FeB-type ZrSi was studied in DFT (r2SCAN), where its plasma energy equals 2.84 eV, its square root of the mean-square Fermi velocity equals 4.96 ×10⁵ m/s, its resistivity–mean free path product (ρλ) equals 31.6 ×10⁻¹⁶ Ω m², its plasma frequency along the direction where it is lowest equals 2.81 eV, its ω<sub>p</sub>,max equals 2.87 eV and its product of resistivity and electron mean free path along the most favourable axis equals 30.6 ×10⁻¹⁶ Ω m².
K4PbO4 (P-1) was studied in DFT (r2SCAN), where its valence-band separation E<sub>v1</sub> − E<sub>v2</sub> equals 0.00 eV.
YTe<sub>2</sub> (P4/nmm, #129) was studied in r2SCAN+rVV10, where its shear modulus equals 27.8 GPa, its elastic modulus equals 73.0 GPa, its Poisson's ratio equals 0.31, its mass density equals 6.59 g/cm3, its bulk modulus under hydrostatic loading equals 64.7 GPa and its universal anisotropy index A^U equals 0.65.
Cs<sub>3</sub>PaU<sub>2</sub>O<sub>9</sub> (P-3m1, #164) was studied in DFT (r2SCAN), where its total magnetic moment per atom equals 0.00 μB per atom.
RbCd2GaO4 (I-42m) was studied in DFT (r2SCAN), where its effective mass of electrons in the (001) plane equals 0.22 m_e and its electron effective mass along the c axis equals 0.23 m_e.
Li<sub>4</sub>Cd (C2/m, #12) was studied in DFT (r2SCAN), where its L* equals 94, its CIE 1976 a* coordinate equals -7, its colour coordinate b* equals 26 and its chroma in the CIE L*a*b* colour space equals 27.
BiUTiO<sub>6</sub> (P-31c, #163) was studied in r2SCAN+U, where its net magnetization equals 0.092 T.
Within r2SCAN + SOC, Sr<sub>6</sub>Cu(CN<sub>2</sub>)<sub>2</sub>N<sub>3</sub> (P2<sub>1</sub>/c, #14) is found to have a VB spin splitting of 0.00 meV, a valence-band spin-splitting strength α<sub>v</sub> of 0.00 eV Å, a spin splitting of the conduction band of 0.00 meV and a coefficient α of the linear-in-k spin splitting in the conduction band of 0.00 eV Å.